Q: What does DFT (r2SCAN) give for a neutral Co monovacancy in Al25Cu6Co21Ge2 (Pmmm)?
A: The vacancy-induced change in total magnetic moment is -1.08 μB.

Q: What does DFT (r2SCAN) give for Y6O6(CN2)2Te (P-3m1)?
A: The magnetic moment per atom is 0.00 μB/atom.